DFT results

Task: estimate the r2SCAN result for NiPt (Pmma, #51).
Answer: net magnetization 0.6 μ_B/atom
In experiments on NiPt (disordered, Fm-3m), the saturation moment per atom is 0.25 μB (disordered, vibrating sample magnetometer).